DFT results

When interstitial Fe in zinc-blende SiGe [F-43m] (an ordered alloy, charge 0, spin 1, about Td symmetry, nucleus: Fe with 4 Si at 2.41 to 2.42 Å and 6 Ge at 2.80 to 2.81 Å, part of the defect and with the most spin) is calculated with DD-PBE0 on HSE06 geometries (remark: transition-metal guests' couplings missed their lab check; the orbital term is left out, and may be large), the isotropic hyperfine constant a of iron-57 is -16.7 MHz and the b(⁵⁷Fe) in A∥ = a + 2b is 0.00 MHz.
When substitutional Fe on the Ga site (Fe_Ga) in wurtzite gallium nitride (charge 0, spin 5/2, about C3v symmetry, nucleus: Fe with 4 N at 1.96 to 1.97 Å, part of the defect and with the most spin) is calculated with HSE06 (remark: transition-metal guests' couplings missed their lab check; the orbital term is left out, and may be large), the isotropic hyperfine constant a of iron-57 is -15.5 MHz and the b(⁵⁷Fe) in A∥ = a + 2b is 0.04 MHz.